Relaxed structures from a DFT study of these cases:
- the reaction MnBr* + Cl* + HBr(g) → MnBr2* + HCl(g) at a top Mn atom (originally bonded to 5 Cl) on MnCl2(10-14)
- the reaction MnBr2* → Mn vacancy + MnBr2(g) at a top Mn atom (originally bonded to 5 Cl) on MnCl2(10-14)
- the reaction Mn* + 2 Cl* → Mn vacancy + MnCl2(g) at a top Mn atom (originally bonded to 5 Cl) on MnCl2(10-14)
- the reaction Mn* + 2 Cl* + 2 HBr(g) → Mn vacancy + MnBr2(g) + 2 HCl(g) at a top Mn atom (originally bonded to 5 Cl) on MnCl2(10-14)
- the etch reaction MnCl2(s) + 2 HBr(g) → MnBr2(g) + 2 HCl(g) of bulk MnCl2 (R-3m)
- a top Mn atom (originally bonded to 5 Cl) carrying 1 Br (the surface has 1 Cl fewer) on MnCl2(10-14)
- a top Mn atom (originally bonded to 5 Cl) carrying 2 Br (the surface has 2 Cl fewer) on MnCl2(10-14)

They can include metastable forms and reference structures, such as a clean host or a free molecule. Learned potentials proposed many of the starting structures, and made any amorphous part.

A slab (2 Br, 46 Cl and 24 Mn atoms, net moment 120 μB), relaxed in r2SCAN+rVV10 with the first 18 atoms held:
72
Lattice="13.1473 0 0 5.2802 12.0403 0 0 0 27.5" pbc="T T F"
Cl 13.055 0.14 6
Cl 2.979 2.147 6
Cl 6.051 4.154 6
Cl 9.121 6.161 6
Cl 12.193 8.168 6
Cl 15.264 10.174 6
Cl 8.175 0.903 6.336
Cl 11.246 2.909 6.336
Cl 14.317 4.916 6.336
Cl 4.241 6.923 6.336
Cl 7.312 8.93 6.336
Cl 10.383 10.937 6.336
Mn 10.707 0.38 6.488
Mn 13.779 2.386 6.488
Mn 3.703 4.393 6.488
Mn 6.774 6.4 6.488
Mn 9.845 8.407 6.488
Mn 12.916 10.414 6.488
Mn 8.023 1.135 8.831
Mn 11.095 3.138 8.834
Mn 14.165 5.148 8.832
Mn 4.088 7.161 8.835
Mn 7.154 9.169 8.834
Mn 10.229 11.172 8.834
Cl 10.528 0.654 8.926
Cl 5.546 1.574 8.889
Cl 13.599 2.661 8.926
Cl 8.619 3.578 8.881
Cl 3.521 4.673 8.925
Cl 11.688 5.584 8.881
Cl 6.59 6.683 8.924
Cl 14.758 7.594 8.889
Cl 9.659 8.689 8.924
Cl 4.678 9.608 8.896
Cl 12.734 10.692 8.925
Cl 7.75 11.614 8.895
Cl 13.051 0.142 11.419
Cl 7.969 1.229 11.396
Cl 2.991 2.148 11.396
Cl 11.034 3.234 11.398
Mn 8.56 3.674 11.442
Cl 6.06 4.147 11.368
Cl 14.101 5.237 11.397
Mn 11.624 5.676 11.442
Cl 9.123 6.158 11.358
Cl 4.028 7.247 11.398
Cl 12.194 8.156 11.367
Cl 7.097 9.26 11.398
Cl 15.26 10.164 11.397
Cl 10.17 11.261 11.397
Mn 5.492 1.661 11.453
Mn 14.7 7.679 11.452
Mn 4.619 9.694 11.461
Mn 7.69 11.706 11.46
Mn 2.875 2.405 13.844
Mn 5.908 4.427 13.809
Mn 8.941 6.438 13.796
Mn 11.997 8.41 13.808
Mn 15.067 10.371 13.845
Mn 12.914 0.355 13.873
Cl 8.418 3.907 13.946
Cl 11.467 5.903 13.947
Cl 5.376 1.88 13.958
Cl 14.545 7.872 13.958
Cl 4.479 9.887 13.959
Cl 7.573 11.909 13.959
Cl 3.579 4.669 14.31
Cl 6.604 6.682 14.297
Cl 9.653 8.677 14.295
Cl 12.711 10.639 14.311
Br 10.457 0.691 14.496
Br 13.59 2.743 14.489

A slab (2 Br, 46 Cl and 24 Mn atoms, net moment 120 μB), relaxed in r2SCAN+rVV10 with the first 18 atoms held:
72
Lattice="13.1473 0 0 5.2802 12.0403 0 0 0 27.5" pbc="T T F"
Cl 13.055 0.14 6
Cl 2.979 2.147 6
Cl 6.051 4.154 6
Cl 9.121 6.161 6
Cl 12.193 8.168 6
Cl 15.264 10.174 6
Cl 8.175 0.903 6.336
Cl 11.246 2.909 6.336
Cl 14.317 4.916 6.336
Cl 4.241 6.923 6.336
Cl 7.312 8.93 6.336
Cl 10.383 10.937 6.336
Mn 10.707 0.38 6.488
Mn 13.779 2.386 6.488
Mn 3.703 4.393 6.488
Mn 6.774 6.4 6.488
Mn 9.845 8.407 6.488
Mn 12.916 10.414 6.488
Mn 8.018 1.139 8.832
Mn 11.095 3.141 8.831
Mn 14.164 5.146 8.829
Mn 4.089 7.155 8.83
Mn 7.159 9.17 8.831
Mn 10.227 11.175 8.834
Cl 10.526 0.658 8.926
Cl 5.54 1.577 8.895
Cl 13.599 2.661 8.927
Cl 8.617 3.581 8.882
Cl 3.52 4.668 8.926
Cl 11.689 5.586 8.878
Cl 6.593 6.683 8.925
Cl 14.761 7.592 8.877
Cl 9.659 8.69 8.925
Cl 4.682 9.602 8.896
Cl 12.732 10.696 8.925
Cl 7.749 11.614 8.901
Cl 13.063 0.134 11.419
Cl 7.966 1.227 11.395
Cl 2.986 2.138 11.417
Cl 11.031 3.238 11.392
Mn 8.553 3.673 11.447
Cl 6.057 4.155 11.374
Cl 14.107 5.243 11.39
Mn 11.631 5.682 11.443
Cl 9.128 6.158 11.367
Cl 4.023 7.245 11.395
Mn 14.693 7.687 11.443
Cl 12.192 8.164 11.364
Cl 7.099 9.251 11.4
Cl 15.261 10.167 11.373
Cl 10.181 11.264 11.397
Mn 5.494 1.666 11.467
Mn 4.622 9.688 11.465
Mn 7.698 11.696 11.466
Mn 5.916 4.424 13.819
Mn 8.966 6.423 13.81
Mn 12.02 8.418 13.808
Mn 15.073 10.412 13.819
Mn 12.843 0.374 13.87
Mn 2.857 2.44 13.866
Cl 8.437 3.895 13.948
Cl 11.488 5.9 13.941
Cl 14.547 7.889 13.944
Cl 5.389 1.904 13.963
Cl 4.445 9.88 13.96
Br 7.616 11.827 14.128
Cl 10.494 0.611 14.342
Cl 3.583 4.686 14.336
Cl 6.626 6.672 14.312
Cl 9.684 8.66 14.331
Cl 12.727 10.66 14.313
Br 13.534 2.77 14.421

A slab (2 Br, 46 Cl and 24 Mn atoms, net moment 120 μB), relaxed in r2SCAN+rVV10 with the first 18 atoms held:
72
Lattice="13.1473 0 0 5.2802 12.0403 0 0 0 27.5" pbc="T T F"
Cl 13.055 0.14 6
Cl 2.979 2.147 6
Cl 6.051 4.154 6
Cl 9.121 6.161 6
Cl 12.193 8.168 6
Cl 15.264 10.174 6
Cl 8.175 0.903 6.336
Cl 11.246 2.909 6.336
Cl 14.317 4.916 6.336
Cl 4.241 6.923 6.336
Cl 7.312 8.93 6.336
Cl 10.383 10.937 6.336
Mn 10.707 0.38 6.488
Mn 13.779 2.386 6.488
Mn 3.703 4.393 6.488
Mn 6.774 6.4 6.488
Mn 9.845 8.407 6.488
Mn 12.916 10.414 6.488
Mn 8.021 1.138 8.831
Mn 11.093 3.141 8.832
Mn 14.164 5.152 8.832
Mn 4.086 7.159 8.835
Mn 7.156 9.165 8.835
Mn 10.231 11.173 8.834
Cl 10.527 0.655 8.925
Cl 5.544 1.575 8.89
Cl 13.598 2.663 8.925
Cl 8.616 3.58 8.882
Cl 3.52 4.673 8.925
Cl 11.687 5.586 8.882
Cl 6.59 6.681 8.924
Cl 14.758 7.597 8.889
Cl 9.66 8.688 8.924
Cl 4.682 9.603 8.905
Cl 12.734 10.693 8.925
Cl 7.753 11.608 8.904
Cl 13.065 0.118 11.413
Cl 7.964 1.228 11.393
Cl 2.984 2.136 11.387
Cl 11.034 3.231 11.391
Mn 8.559 3.672 11.444
Cl 6.057 4.157 11.366
Cl 14.103 5.241 11.394
Mn 11.625 5.673 11.445
Cl 9.124 6.157 11.368
Cl 4.022 7.24 11.401
Cl 12.185 8.161 11.366
Cl 7.104 9.247 11.404
Cl 15.271 10.167 11.389
Cl 10.178 11.264 11.4
Mn 5.489 1.671 11.457
Mn 14.691 7.686 11.455
Mn 4.626 9.677 11.474
Mn 7.701 11.691 11.474
Mn 12.85 0.449 13.846
Mn 2.807 2.458 13.823
Mn 5.893 4.421 13.81
Mn 8.961 6.404 13.813
Mn 12.007 8.419 13.809
Mn 15.043 10.452 13.824
Cl 8.427 3.886 13.942
Cl 11.48 5.884 13.944
Cl 14.505 7.892 13.95
Cl 5.371 1.922 13.951
Br 4.49 9.817 14.141
Br 7.629 11.868 14.141
Cl 10.492 0.678 14.248
Cl 13.586 2.703 14.243
Cl 3.543 4.686 14.316
Cl 6.62 6.652 14.33
Cl 9.67 8.648 14.329
Cl 12.708 10.676 14.318

A molecule (2 Br and 1 Mn atoms, net moment 5 μB), relaxed in r2SCAN+rVV10:
3
pbc="F F F"
Mn -0.001 0 0
Br 0.014 -0.283 -2.288
Br -0.014 0.283 2.287
